{"formula": "BaSrYNbO6", "sg": "P-1, triclinic", "xc": "r2SCAN meta-GGA", "zz component of the Ba electric-field-gradient tensor in its principal axis system [×10²¹ V/m²]": 1.95, "ηQ(Ba)": 0.91, "modulus of the barium nuclear quadrupole coupling e²Qq/h [MHz]": 11.1, "highest ν_NQR(Ba) [MHz]": 6.29, "zz component of the Sr electric-field-gradient tensor in its principal axis system [×10²¹ V/m²]": -6.83, "ηQ(Sr)": 0.39}
{"formula": "Ni3FeTe4", "sg": "P-43m, cubic", "xc": "r2SCAN meta-GGA", "zz component of the Te electric-field-gradient tensor in its principal axis system [×10²¹ V/m²]": 2.60, "ηQ(Te)": 0.61}
{"formula": "TaVB2", "sg": "Amm2, orthorhombic", "xc": "r2SCAN meta-GGA", "zz component of the Ta electric-field-gradient tensor in its principal axis system [×10²¹ V/m²]": 6.23, "ηQ(Ta)": 0.34, "modulus of the tantalum nuclear quadrupole coupling e²Qq/h [MHz]": 477, "highest ν_NQR(Ta) [MHz]": 101, "zz component of the V electric-field-gradient tensor in its principal axis system [×10²¹ V/m²]": 1.51, "ηQ(V)": 0.88}
{"formula": "LiAgNiF4", "sg": "Imma, orthorhombic", "xc": "r2SCAN+U", "zz component of the Ni electric-field-gradient tensor in its principal axis system [×10²¹ V/m²]": -1.93, "ηQ(Ni)": 0.25, "modulus of the nickel nuclear quadrupole coupling e²Qq/h [MHz]": 7.54, "highest ν_NQR(Ni) [MHz]": 3.81}
{"formula": "CdMn3Cl8", "sg": "R-3m", "xc": "r2SCAN+U+rVV10", "zz component of the Cd electric-field-gradient tensor in its principal axis system [×10²¹ V/m²]": 2.18, "ηQ(Cd)": 0.00, "zz component of the Mn electric-field-gradient tensor in its principal axis system [×10²¹ V/m²]": 0.90, "ηQ(Mn)": 0.42, "modulus of the manganese nuclear quadrupole coupling e²Qq/h [MHz]": 7.19, "highest ν_NQR(Mn) [MHz]": 2.09}
{"formula": "KPbScCl6", "sg": "P-31c, trigonal", "xc": "r2SCAN+rVV10", "zz component of the K electric-field-gradient tensor in its principal axis system [×10²¹ V/m²]": 0.30, "ηQ(K)": 0.00, "modulus of the potassium nuclear quadrupole coupling e²Qq/h [MHz]": 0.436, "highest ν_NQR(K) [MHz]": 0.218, "zz component of the Pb electric-field-gradient tensor in its principal axis system [×10²¹ V/m²]": 7.52, "ηQ(Pb)": 0.00}
{"formula": "Mg2AgAu4In", "sg": "R-3m", "xc": "r2SCAN meta-GGA", "zz component of the Mg electric-field-gradient tensor in its principal axis system [×10²¹ V/m²]": 0.13, "ηQ(Mg)": 0.00, "modulus of the magnesium nuclear quadrupole coupling e²Qq/h [MHz]": 0.639, "highest ν_NQR(Mg) [MHz]": 0.192, "zz component of the Ag electric-field-gradient tensor in its principal axis system [×10²¹ V/m²]": -0.47, "ηQ(Ag)": 0.00}
{"formula": "Ca4AgIn", "sg": "P2_1/m, monoclinic", "xc": "r2SCAN meta-GGA", "zz component of the Ag electric-field-gradient tensor in its principal axis system [×10²¹ V/m²]": 4.00, "ηQ(Ag)": 0.47, "zz component of the In electric-field-gradient tensor in its principal axis system [×10²¹ V/m²]": -4.41, "ηQ(In)": 0.78, "modulus of the indium nuclear quadrupole coupling e²Qq/h [MHz]": 82.3, "highest ν_NQR(In) [MHz]": 13.0}
{"formula": "LiPaU2S4", "sg": "P2/m, monoclinic", "xc": "r2SCAN meta-GGA", "zz component of the Li electric-field-gradient tensor in its principal axis system [×10²¹ V/m²]": 0.02}
{"formula": "La6P3TeS2", "sg": "C2/m, monoclinic", "xc": "r2SCAN+rVV10", "zz component of the Te electric-field-gradient tensor in its principal axis system [×10²¹ V/m²]": -2.06, "ηQ(Te)": 0.77, "zz component of the S electric-field-gradient tensor in its principal axis system [×10²¹ V/m²]": 0.29, "ηQ(S)": 0.66, "modulus of the sulfur nuclear quadrupole coupling e²Qq/h [MHz]": 0.481, "highest ν_NQR(S) [MHz]": 0.257}
{"formula": "PbMgF6", "sg": "R-3, rhombohedral", "xc": "r2SCAN meta-GGA", "zz component of the Pb electric-field-gradient tensor in its principal axis system [×10²¹ V/m²]": -2.21, "ηQ(Pb)": 0.00, "zz component of the Mg electric-field-gradient tensor in its principal axis system [×10²¹ V/m²]": -0.196, "ηQ(Mg)": 0.00, "modulus of the magnesium nuclear quadrupole coupling e²Qq/h [MHz]": 0.944, "highest ν_NQR(Mg) [MHz]": 0.283}
{"formula": "Cs3Tl2NpCl9", "sg": "P-3m1, trigonal", "xc": "r2SCAN+U", "zz component of the Tl electric-field-gradient tensor in its principal axis system [×10²¹ V/m²]": -2.30, "ηQ(Tl)": 0.00}
{"formula": "antiperovskite Ho3AlC", "xc": "r2SCAN meta-GGA", "zz component of the Al electric-field-gradient tensor in its principal axis system [×10²¹ V/m²]": 0.00, "zz component of the C electric-field-gradient tensor in its principal axis system [×10²¹ V/m²]": 0.00}
{"formula": "Cs2Hg2UBr6", "sg": "C2/m", "xc": "r2SCAN+rVV10", "zz component of the Cs electric-field-gradient tensor in its principal axis system [×10²¹ V/m²]": -2.74, "ηQ(Cs)": 0.69, "modulus of the cesium nuclear quadrupole coupling e²Qq/h [MHz]": 0.227, "highest ν_NQR(Cs) [MHz]": 0.046}
{"formula": "CsRbRu2S4", "sg": "Cm, monoclinic", "xc": "r2SCAN+rVV10", "zz component of the Cs electric-field-gradient tensor in its principal axis system [×10²¹ V/m²]": 6.34, "ηQ(Cs)": 0.39, "modulus of the cesium nuclear quadrupole coupling e²Qq/h [MHz]": 0.526, "highest ν_NQR(Cs) [MHz]": 0.111, "zz component of the Rb electric-field-gradient tensor in its principal axis system [×10²¹ V/m²]": 2.79, "ηQ(Rb)": 0.17}
{"formula": "Mn2ZnN", "sg": "Cmcm", "xc": "r2SCAN meta-GGA", "zz component of the Mn electric-field-gradient tensor in its principal axis system [×10²¹ V/m²]": 1.72, "ηQ(Mn)": 0.45, "modulus of the manganese nuclear quadrupole coupling e²Qq/h [MHz]": 13.8, "highest ν_NQR(Mn) [MHz]": 3.98, "zz component of the Zn electric-field-gradient tensor in its principal axis system [×10²¹ V/m²]": -4.96, "ηQ(Zn)": 0.03}